First-principles data

crystal  symmetry  case  functional  result
Ni4Ga2Ge5  R-3m  (01-15) surface, no spin  DFT-r2SCAN  surface energy γ 0.90 J m-2
MgAlBO4  P21/m  -  DFT-r2SCAN  shear modulus G 124 GPa; Young's modulus E 305 GPa
Ca3YCu3O6Cl2  I4mm  -  r2SCAN+rVV10  shear modulus G 51 GPa; Young's modulus E 131 GPa
Ni$_2$Na$_2$N  #123  -  DFT-r2SCAN  atomic volume 13.3 A^3/atom
FeY$_2$B$_6$  #55  -  DFT-r2SCAN  bulk elastic modulus 198 GPa
SnBa$_3$O$_4$  #31  -  DFT-HSE06  atomic volume 20.2 A^3/atom
Pb$_2$Se$_3$  #12  -  r2SCAN+rVV10  heat of formation -0.42 eV per atom
Ce4NiSb4  I-42m  -  DFT-r2SCAN  density 6.70 g/cm³; ΔE vs. competing phases 19 meV/atom; cohesive energy per atom 4.65 eV per atom; Fermi-level density of states 0.49 per eV per atom